r²SCAN run on molybdenum chromium nitride Mo5Cr3N8 in Pmm2, no. 25, neutral interstitial C atom, periodic cell with 32 atoms finished: maximum displacement of a host atom from its unrelaxed position = 0.902 Å
r²SCAN run on La-Rh-Pt-Zn compound La2RhPtZn4 in Amm2, no. 38, neutral La vacancy defect (17-fold site), periodic cell with 32 atoms finished: maximum displacement of a host atom from its unrelaxed position = 0.357 Å
r²SCAN run on YScCSe in R3m, neutral Xe interstitial, 64-atom cell finished: maximum displacement of a host atom from its unrelaxed position = 3.241 Å
r²SCAN run on vanadium phosphide V5P3 in P63/mcm, no. 193, neutral interstitial C atom, periodic cell with 32 atoms finished: maximum displacement of a host atom from its unrelaxed position = 0.077 Å
r²SCAN run on YPdAl in Pnma, neutral Al interstitial, 24-atom cell finished: maximum displacement of a host atom from its unrelaxed position = 0.725 Å
r²SCAN run on CaMgZn2Al in I-4m2, neutral Mg interstitial, 25-atom cell finished: maximum displacement of a host atom from its unrelaxed position = 0.903 Å
r²SCAN run on Hf5Sn3 in P63/mcm, neutral B interstitial, 32-atom cell finished: maximum displacement of a host atom from its unrelaxed position = 0.102 Å
r²SCAN run on In3Al4AsSb6 in R3m, no. 160, neutral Sb self-interstitial, periodic cell with 42 atoms finished: maximum displacement of a host atom from its unrelaxed position = 2.459 Å
r²SCAN run on barium scandium hafnium oxide Ba2ScHfO6 in Fm-3m, no. 225, neutral Sc self-interstitial, periodic cell with 30 atoms finished: maximum displacement of a host atom from its unrelaxed position = 0.861 Å
r²SCAN run on La-Pt-Zn compound LaPt2Zn2 in P4/mmm, no. 123, neutral Zn self-interstitial, periodic cell with 30 atoms finished: maximum displacement of a host atom from its unrelaxed position = 1.163 Å
GGA-PBEsol run on Ru-Rh-Co-Al compound RuRhCoAl in P3m1, no. 156, neutral interstitial N atom, periodic cell with 36 atoms finished: maximum displacement of a host atom from its unrelaxed position = 0.162 Å
r²SCAN run on Nb-Rh-Cu compound NbRh2Cu in P4/mmm, no. 123, neutral interstitial B atom, periodic cell with 32 atoms finished: maximum displacement of a host atom from its unrelaxed position = 0.179 Å
r²SCAN run on platinum selenide PtSe in P42/m, no. 84, neutral interstitial Ne atom, periodic cell with 32 atoms finished: maximum displacement of a host atom from its unrelaxed position = 0.371 Å
r2SCAN+D3(BJ) run on Ta2Se3Te in P-6m2, neutral O interstitial, 36-atom cell (remark: doubtful: the cells may differ in a second way, such as a distortion that only some of them made, so their differences needn't come from the stated change) finished: maximum displacement of a host atom from its unrelaxed position = 1.556 Å
r²SCAN run on GaB2As2Sb in Cm, no. 8, neutral As vacancy defect, periodic cell with 30 atoms finished: maximum displacement of a host atom from its unrelaxed position = 2.579 Å
r²SCAN run on Sr-Au-In-Ga compound Sr2Au4InGa3 in P-4m2, no. 115, neutral Au self-interstitial, periodic cell with 30 atoms finished: maximum displacement of a host atom from its unrelaxed position = 0.486 Å